First-principles data

r2SCAN+rVV10 gives C6H20Br2N2O2 (P-1) an average Bader volume per C atom of 8.4 Å3, an average Bader volume per H atom of 4.6 Å3, an average Bader volume per O atom of 18.6 Å3, an average Bader volume per N atom of 8.8 Å3 and an average Bader volume per Br atom of 39.9 Å3.